Computed values

| formula | case | theory | remark | shortest axis of the pseudocubic unit cell [Å] | median of the three pseudocubic lattice parameters [Å] | longest pseudocubic axis [Å] |
|---|---|---|---|---|---|---|
| P21/c monoclinic Hf0.5Zr0.5O2 with 12.5% Al and 6.25% Ti cation-site substitution and 3.12% compensating O-site vacancies | stress-free, one quasi-random Hf13Zr13Al4Ti2O62 cell | r2SCAN+rVV10 | not checked against measurements | 5.070 | 5.100 | 5.268 |
| Hf0.5Zr0.5O2 in the antipolar orthorhombic Pbca structure with a non-compensated O vacancy content of 1.56% (per O site) | clamped to the polar phase's (001) plane at -2% biaxial strain, in its own lowest orientation, one quasi-random Hf16Zr16O63 cell | LDA | not checked against measurements | 4.897 | 5.093 | 5.195 |